According to HSE, the N_Ge–H complex near the Ge(001)/GeO₂ interface (4.0 Å deep in Ge, measured from interface 1) (remark: one site in one model; not checked against measurements) has a BE w.r.t. interstitial H at 6.3 Å into Ge (BE > 0 if bound, E_F = E_VBM of Ge) of 2.17 eV, a binding energy E_b vs. H_i located 6.3 Å into the Ge (E_F at mid-gap of Ge, positive = bound) of 2.20 eV and an energy gained on trapping H from an interstitial site 6.3 Å deep in the Ge with E_F at the bottom of the Ge conduction band of 1.75 eV.